compound & space group & case & functional & remark & log10 of the equilibrium concentration of dissolved P in atoms per host atom at 100 °C & log10 of the equilibrium concentration of dissolved P in atoms per host atom at 400 °C & log10 of the equilibrium concentration of dissolved P in atoms per host atom at 800 °C \\
\hline
hexagonal Co (cobalt metal) & P6$_{3}$/mmc & P$_\text{i}$ center, ferromagnetic state, in equilibrium with P2 at 1 bar, provided no compound precipitates & RPBE & not checked against measurements & -20.3 & -13.1 & -9.7 \\
tetragonal MoSi$_{2}$ (moly disilicide) & I4/mmm & P$_\text{i}$ center, 1 bar P2 atmosphere, in the absence of compound formation & PBEsol on rescaled r2SCAN geometries & not checked against measurements & -62.9 & -37.0 & -24.8 \\